| formula | symmetry | system | expt. | theory | remark | result |
|---|---|---|---|---|---|---|
| CuIn2 | P-3m1 | external pressure of 2 GPa | - | PET-MAD-S 1.6 (machine-learned potential) | without LO-TO splitting | highest phonon wavenumber at q = 0 (without LO–TO splitting) 202 cm^-1 |
| MoCoNi2 | F-43m | - | - | DFT (PBEsol) | - | computed bandgap energy 0.0 eV |
| I2SSb2Se | Pmn21 | shear strain of +5.4% between the [100] and [001] directions | - | PBE+D3(BJ) | - | CBM effective mass 0.33 m_0 |
| AgLiNbO6Ta | R3 | under uniaxial strain of +2% in the [0001] direction | - | PBE0@PBE | - | computed minimum direct band gap 5.051 eV |
| MgO3Ti | P4mm | - | MgO3Ti (geikielite, R-3): band gap = 3.7 eV | PBE+D3(BJ) | - | computed bandgap energy 2.9 eV |
| AgMn3Zn4 | Cmmm | - | - | WC | - | total magnetic moment per atom 1.1 μB/atom |
| half-Heusler MgNiBi | F-43m | - | - | PW91 | - | electronic density of states near the Fermi level (within about 0.2 eV) 0.477 states/eV per atom; average Fermi velocity 6.809 10⁵ m/s |
| FeO5PbV | C2/m | - | - | r2SCAN meta-GGA | - | largest atomic spin magnetic moment 4.050 Bohr magnetons |
| delta-Al3Ni2 | P-3m1 | under uniaxial strain of +1.6% in the [0001] direction | - | EAM (force field) | - | volume per atom 16 A^3/atom |
| MoS3SeTa | P-3m1 | uniaxial strain ∥ [11-20]: +2.4%, transverse dimensions constant | - | PBE+D3(BJ) | - | nearest-neighbor distance averaged over all atoms 2.453 Å; minimum first-shell distance around S 2.422 Å; distance from sulfur to the furthest atom in its first coordination sphere 2.452 Å |
| cubic BaBiO3 | Fm-3m | - | - | DFT-LDA | - | computed bandgap energy 0.0 eV |
| O5WZr | I4mm | - | - | WC | doubtful | hole effective mass (harmonic mean over directions) 1.492 m_0 |
| Ge3Pt4Zn3 | P2/m | - | - | PET-OMAD-S (machine-learned potential) | without LO-TO splitting | highest phonon wavenumber at q = 0 (without LO–TO splitting) 238 cm^-1 |
| ordered Cd0.2Zn0.8S | R3m | uniaxial strain ∥ [0001]: +2.25%, transverse dimensions constant | - | Stillinger-Weber (force field) | - | strain energy Es 3.507 meV atom⁻¹; σ (uniaxial, tension positive) 2.268 GPa |
| Ag2Mg | Fd-3m | - | - | r2SCAN meta-GGA | doubtful: it includes the strain energy of another functional's geometry | formation energy from the elements 0.0 eV atom⁻¹ |
| B2 HfOs | - | (111)-plane biaxial strain: +1% | - | rev-vdW-DF2 | - | min. optical phonon freq. at Γ (imag. as negative) 148.9 cm^-1 |
| Au3Ir3Mn2 | P-4m2 | cell parameters taken from Mn2Co3Au3 | - | LDA (VWN) | - | electronic density of states near the Fermi level (within about 0.2 eV) 0.810 states/eV per atom; spin polarization near the Fermi level 46.92 %; largest atomic spin magnetic moment 3.425 Bohr magnetons |
| GeAl2 | P-3m1 | - | - | DFT (PBEsol) | - | electronic density of states near the Fermi level (within about 0.2 eV) 0.425 states/eV per atom |
| rocksalt HLi | - | uniaxial strain ∥ [111]: +2%, transverse dimensions constant | - | DFT (PBEsol) | - | computed minimum direct band gap 2.770 eV |
| Si2TaV | Pmmm | external pressure of 5 GPa | - | DFT-LDA | - | distance from vanadium to the furthest atom in its first coordination sphere 2.865 Å; volumetric change -2.500 % |
| AuCuSn2 | P-3m1 | under uniaxial strain of -0.75% in the [1-100] direction | - | revPBE+D3(BJ) | doubtful: the k-mesh, or the interpolation on it, may be too coarse | electronic density of states near the Fermi level (within about 0.2 eV) 0.317 states/eV per atom; average Fermi velocity 11.43 10⁵ m/s |
| ordered AlTe0.5Se0.5 | - | two-dimensional crystal | - | HSE06 hybrid DFT | doubtful | VBM depth below vacuum 6.0 eV |
| PtS4Sn | P3m1 | (0001)-plane biaxial strain: +0.8% | - | DFT-LDA | doubtful | hole effective mass (harmonic mean over directions) 1.110 m_0 |
| Al2O6SrZr | P4/mmm | external pressure of 4 GPa | - | r2SCAN meta-GGA | - | CBM effective mass 0.63 m_0 |